Computed values

(100) BaCuCrAs2 surface (I-4m2, #119), 6.1 Å film | MVS | density of electronic states g(E) within roughly 0.2 eV on either side of the Fermi level 0.317 states/eV per atom | largest atomic spin magnetic moment 3.508 μ_B
Ba2MgTeO6 (Fm-3m, #225), substitutional tantalum impurity at the tellurium site, 1 in 4 | DFT-r2SCAN (remark: doubtful) | net spin magnetisation per cell 0.329 μ_B | largest atomic spin magnetic moment 0.029 μ_B
zinc monoselenide (ZnSe) (P42/mnm, #136), (100) slab, 10.3 Å film | r2SCAN+D3(BJ) | calculated smallest direct gap 2.380 eV [experimental value: bulk ZnSe (F-43m): band gap = 2.7 eV (bulk)]
Hf2VS4Se2 (C2/m, #12) | HSE06+D3(BJ) | largest atomic spin magnetic moment 1.129 μ_B
CuSnSbSe3 (P21/m, #11), neutral tin self-interstitial, 24-atom cell | DFT-r2SCAN | largest displacement magnitude among host-lattice atoms 0.898 Å
W2TiSiC4 (P3m1), (11-20) surface, 6.4 Å film | DFT-PBEsol (remark: doubtful: the cells may differ in a second way, such as a distortion that only some of them made, so their differences needn't come from the stated change) | surface energy per unit area 1.5 J/m^2
Ni8InSn2 (Immm), (001) surface, 16.4 Å film | DFT (LDA) (remark: doubtful: it includes the strain energy of another functional's geometry) | surface energy per unit area 2.2 J/m^2
CrGaAl2 (I4/mmm, #139), substitutional titanium impurity at the chromium site, 1 in 8 | DFT-HSE06 (remark: doubtful) | net spin magnetisation per cell 2.651 μ_B
In2SnGeTe4 (P2/m, #10) | SevenNet-l3i5 (machine-learned potential) | bulk modulus B 39 GPa
Ti6Ir7Al16 (Fm-3m) | optB88-vdW | density of electronic states g(E) within roughly 0.4 eV on either side of the Fermi level 0.548 states/eV per atom
LiTcF6 (Fm-3m, #225), neutral technetium vacancy defect, 32-atom cell, from the pure elements | r2SCAN-L | formation energy E_f 16.4 eV
B20 PtAl (P213, #198), substitutional bismuth impurity at the platinum site, 1 in 16 | optB88-vdW | density of electronic states g(E) within roughly 0.4 eV on either side of the Fermi level 0.242 states/eV per atom
(001) Rh2AsSb surface (P21/c, #14), 11.5 Å film | DFT-PBEsol | surface energy per unit area 1.6 J/m^2
(100) AlSnS2 surface (I4/mcm, #140), 15.6 Å film | r2SCAN+SOC | surface energy per unit area 0.1 J/m^2
(10-10) Ca2Zn3Al surface (P63/mmc, #194), 14.5 Å film | DFT (LDA) (remark: doubtful) | density of electronic states g(E) within roughly 0.2 eV on either side of the Fermi level 0.397 states/eV per atom
CdZn3S2Te2 (Pm) | revM06 | calculated largest spacing between adjacent energy levels near the Fermi level 2.616 eV | calculated energy gap between occupied and unoccupied states 2.616 eV
BaAgAuSnSe4 (C2, #5), neutral silver self-interstitial, 32-atom cell | DFT-r2SCAN | calculated energy gap between occupied and unoccupied states 0.000 eV
(100) Cd2Hg2ZnS5 surface (I-4m2, #119), 8.1 Å film | rev-vdW-DF2 | electron affinity χ 4.8 eV
BiSF, O substituting for S in a sheet, 25% O | DFT-HSE06 (remark: doubtful) | ionization potential 7.5 eV
SrAl2Se2Te2 (Cccm, #66), neutral strontium vacancy defect, 28-atom cell, from the pure elements | PET-OMat-S (machine-learned potential) | formation energy E_f 5.5 eV
MgTiTa (P4/nmm, #129) | DFT-r2SCAN | density of electronic states g(E) within roughly 0.4 eV on either side of the Fermi level 0.895 states/eV per atom
OsTlOCl4, free-standing 2D crystal | DFT (LDA) | density of electronic states g(E) within roughly 0.4 eV on either side of the Fermi level 0.532 states/eV per atom
SrMn2SiGe (Cmcm, #63) | PBEsol+SOC | density of electronic states g(E) within roughly 0.4 eV on either side of the Fermi level 0.833 states/eV per atom | maximum absolute site-resolved orbital moment m_orb 0.019 μ_B
(110) pyrite-type magnesium ditelluride surface, 7.4 Å film | PET-OMat-S (machine-learned potential) | surface energy per unit area 0.4 J/m^2
(10-11) Au4In2Sb surface (R-3m, #166), 6.2 Å film | DFT-PBEsol | surface energy per unit area 0.6 J/m^2
Cd2HgZn2S5 (Cm, #8) | Stillinger-Weber (force field) | volume 23 Å3/atom
(111) La2NiGa6 surface (Fm-3m, #225), 10.2 Å film | DFT-r2SCAN | surface energy per unit area 1.2 J/m^2
Ta2CuCo3Al3 (Amm2, #38) | DFT-PBEsol | density of electronic states g(E) within roughly 0.4 eV on either side of the Fermi level 0.659 states/eV per atom
PbSn2ZnS4 (P1, #1), substitutional gallium impurity at the zinc site, 1 in 4 | DFT-r2SCAN | energy of substitution 0.9 eV
HgZnC4N4Se4 (P1, #1) | DD-RSH-CAM | calculated largest spacing between adjacent energy levels near the Fermi level 5.006 eV | calculated energy gap between occupied and unoccupied states 5.006 eV
Cu4Ge2S2TeSe3 (P1) | DFT-r2SCAN | volume 21 Å3/atom
Ti2Cl3I3 (Amm2), Pb substituting for Ti, 1 in 8 | DFT (LDA) (remark: doubtful: the moment doesn't fit the electron count, so bands are partly filled on this k-mesh) | net spin magnetisation per cell 1.503 μ_B | largest atomic spin magnetic moment 0.436 μ_B